crystal	theory	work of separation [J/m²]	shortest distance across [Å]	interface dipole [eV]
Fm-3m NaBr(100) on P-4m2 AlInAs2(001) [zincblende (100)]	r²SCAN+rVV10	0.48	3.05	-1.01